1. first transition state in the aqueous oxidation of the Ga-P bond of GaCl2(H2O)-PH2 (a cluster model of GaP) by H2O2, 3 further explicit waters, etchant at 1 mol/L, multistep oxidation; at this point: P-O forms, O-O breaks and H transfer: B3LYP-D4/C-PCM Ga–P(leaving group) distance 2.338 Å, imaginary frequency (absolute value) 562 cm^-1
2. the gas-phase ion-pair formation e⁻ + GaMe2(SMe) → GaMe2⁺ + SMe⁻ + e⁻: B2GP-PLYP-D3(BJ)//ωB97X-D3(BJ) (remark: not checked against measurements) thermochemical threshold at 0 K 7.74 eV
3. the gas-phase dissociative electron attachment e⁻ + S(O)H → SH⁻ + O: B2GP-PLYP-D3(BJ)//ωB97X-D3(BJ) (remark: not checked against measurements) thermochemical threshold at 0 K 1.91 eV
4. layered h-Al₀.₇₅Sc₀.₂₅N (constrained flat) with 6.25 cat.% Zn and charge-compensating nitrogen vacancies (2.08% of N sites), fully relaxed Al₃₃Sc₁₂Zn₃N₄₇ supercell, one special quasi-random structure: r2SCAN (remark: not checked against measurements) relative energy with respect to the wurtzite phase 119.9 meV per formula unit
5. [Pb(C₂H₃N₃)(H₂O)₅]2+ (solvent: water), distorted pentagonal pyramidal, singlet, ligand bound by 1 ring N, protonated at ring N; ligand, in any protonation state: 1,2,4-triazole: B3LYP-D4/C-PCM with no outer waters O–H distance for the bond involving the most positive hydrogen atom 0.971 Å, zero-point vibrational energy 469.8 kJ/mol, coordination number of lead 6
6. Mo(110) surface with a 1/2 ML (2×1) oxygen overlayer in threefold sites, C atom (in C3H7Cl2Si; bonded to 2 H and 2 C) of reacted Si(nPr)Cl3 (split into C3H7Cl2Si (on O) and Cl (on Mo)), at a coverage of 0.89/nm²: r2SCAN ΔSCF on r2SCAN+rVV10 geometries (remark: its lab check passed, but had no case like this; other products may be lower) E_B(C 1s) (E_F = 0, calibrated to one experimental line) 284.63 eV
7. gaseous SiF2I2, name: difluorodiiodosilane: ωB97M-V//ωB97X-D3(BJ) ionization energy without geometry relaxation 10.02 eV, AIE 9.82 eV
8. gas-phase dissociative electron attachment e⁻ + SnEt → Sn⁻ + C2H5: CCSD(T)//ωB97X-D3(BJ) (remark: not checked against measurements) thermochemical threshold at 0 K 0.80 eV